First-principles data

r2SCAN+rVV10 run on perovskite phase of BaSnO3, (001) film at 0% biaxial strain, space group Pm-3m (remark: not checked against measurements) finished: share of O in the valence band edge = 0.99, share of Sn in the conduction band edge = 0.70, share of O in the conduction band edge = 0.29
r2SCAN+rVV10 run on perovskite BaTiO3 with 1 N for O and 1 F for O in 8 formula units, lowest arrangement found, stress-free, space group Cm (remark: not checked against measurements) finished: share of O in the valence band edge = 0.61, share of N in the valence band edge = 0.30, share of Ti in the valence band edge = 0.05, share of Ti in the conduction band edge = 0.93, share of O in the conduction band edge = 0.05
r2SCAN+rVV10 run on rutile TiO2 supercell (8 formula units) with 1 W substituting for Ti and 2 N for O, lowest-energy configuration found, relaxed to zero stress, space group Cm (remark: not checked against measurements) finished: share of O in the valence band edge = 0.76, share of N in the valence band edge = 0.15, share of Ti in the valence band edge = 0.05, share of Ti in the conduction band edge = 0.87, share of W in the conduction band edge = 0.08
r2SCAN+rVV10 run on rs-MgO (16-f.u. supercell, 1 Mg replaced with Be), film orientation: (111), biaxial strain: 0%, SG: R3m (remark: not checked against measurements) finished: share of O in the valence band edge = 0.98, share of O in the conduction band edge = 0.50, share of Mg in the conduction band edge = 0.43, share of Be in the conduction band edge = 0.07
r2SCAN+rVV10 run on perovskite phase of LaAlO3, film orientation: (001), biaxial strain: -1%, SG: I4/mcm (remark: not checked against measurements) finished: share of O in the valence band edge = 0.96, share of La in the conduction band edge = 0.90, share of O in the conduction band edge = 0.10
r2SCAN+rVV10 run on Si-substituted rutile TiO2 (1 Si_Ti per 8-f.u. cell), film orientation: (110), biaxial strain: 0%, SG: C2/m (remark: not checked against measurements; for one orientation of the dopants) finished: share of O in the valence band edge = 0.98, share of Ti in the conduction band edge = 0.92, share of O in the conduction band edge = 0.07
r2SCAN+rVV10 run on anatase TiO2 with 1 Sr for Ti and 1 O vacancy in 12 formula units, lowest arrangement found, stress-free, space group P1 (remark: not checked against measurements; the anatase cell is partly reconstructed) finished: share of O in the valence band edge = 0.93, share of Ti in the valence band edge = 0.06, share of Ti in the conduction band edge = 0.95, share of O in the conduction band edge = 0.05
r2SCAN+rVV10 run on perovskite phase of SrTiO3, film orientation: (001), biaxial strain: -2%, SG: I4cm (remark: not checked against measurements) finished: share of O in the valence band edge = 0.97, share of Ti in the conduction band edge = 0.95
r2SCAN+rVV10 run on rutile TiO2 with 1 Ca for Ti and 1 O vacancy in 8 formula units, lowest arrangement found, stress-free, space group Cm (remark: not checked against measurements) finished: share of O in the valence band edge = 0.98, share of Ti in the conduction band edge = 0.92, share of O in the conduction band edge = 0.08
r2SCAN+rVV10 run on TiO2 in the rutile structure with La on 2 of the Ti sites and 1 O site left vacant in 8 formula units, lowest-energy config. found, (110) film, ε_biaxial = +2%, SG P1 (remark: not checked against measurements; the rutile cell is partly reconstructed; for one orientation of the dopants) finished: share of O in the valence band edge = 0.96, share of Ti in the conduction band edge = 0.89, share of O in the conduction band edge = 0.10
r2SCAN+rVV10 run on CaTiO3 perovskite (1 Mg_Ti + 1 O vacancy per 8 f.u.), most stable arrangement identified, P1 cell fully relaxed at 0 GPa (remark: not checked against measurements) finished: share of O in the valence band edge = 0.93, share of Ti in the conduction band edge = 0.95
r2SCAN+rVV10 run on rutile TiO2 with 2 Al for Ti and 1 O vacancy in 12 formula units, one quasi-random cell, stress-free, space group P1 (remark: not checked against measurements) finished: share of O in the valence band edge = 0.98, share of Ti in the conduction band edge = 0.94, share of O in the conduction band edge = 0.06
r2SCAN+rVV10 run on Ruddlesden-Popper Ca2TiO4, (001) film at +2% biaxial strain, space group P42/ncm (remark: not checked against measurements) finished: share of O in the valence band edge = 0.95, share of Ti in the conduction band edge = 0.94
r2SCAN+rVV10 run on a (100) superlattice of rutile TiO2 and HfO2, 5 and 1 cation planes in turn, stress-free, space group P2 (remark: not checked against measurements; the rutile cell can't hold a distortion that may lower it) finished: share of O in the valence band edge = 0.98, share of Ti in the conduction band edge = 0.94
r2SCAN+rVV10 run on (001)-oriented TiO2/SnO2 superlattice in the rutile structure, 5 and 1 cation planes in turn, stress-free, space group Cmcm (remark: not checked against measurements; the rutile cell can't hold a distortion that may lower it) finished: share of O in the valence band edge = 0.98, share of Ti in the conduction band edge = 0.92, share of O in the conduction band edge = 0.05
r2SCAN+rVV10 run on anatase-phase TiO2 in which hafnium replaces 1 of the titanium atoms in 8 formula units, P-42m phase, no external stress (remark: not checked against measurements) finished: share of O in the valence band edge = 0.97, share of Ti in the conduction band edge = 0.97